| Crystal | Symmetry | Method | Lattice parameter a [Å] | b lattice parameter [Å] | c [Å] | Calculated density [g/cm3] | Average nearest-neighbor distance ⟨d_NN⟩ [Å] | β (conventional cell) [°] |
|---|---|---|---|---|---|---|---|---|
| Mo1 Si4 W1 | No. 12 | DFT-PBE | 8.501 | 3.222 | 6.443 | 7.974 | 2.607 | 112.3 |